Simulation summary

Task: estimate the r²SCAN+rVV10 result for Ba$_2$FeSe$_3$ in #62.
Answer: electron mass parallel to the b-axis 8.3 m₀, electron effective mass along [001] 22 m₀ and conduction-band effective mass along a 27 m₀

Task: estimate the r²SCAN result for MnCo$_4$Sn$_6$ in #8.
Answer: number of 5p electrons per tin atom in filled states 2.7 and occupied Sn 5p band center relative to the Fermi level -3.89 eV

Task: estimate the r²SCAN result for Sr$_2$Pt$_3$ZnGa$_4$ in #115.
Answer: ρλ figure of merit along the worst transport axis 29.7 ×10⁻¹⁶ Ω m²

Task: estimate the r²SCAN+U result for Bi$_2$ZnVO$_6$ in #99.
Answer: number of 6s electrons per bismuth atom in filled states 1.8, Bi 6s-band center vs. VBM (occupied states) -9.29 eV, number of 6p electrons per bismuth atom in filled states 1.4, Bi 6p-band center vs. VBM (occupied states) -4.45 eV, number of 3d electrons per zinc atom in filled states 9.9 and Zn 3d-band center vs. VBM (occupied states) -5.26 eV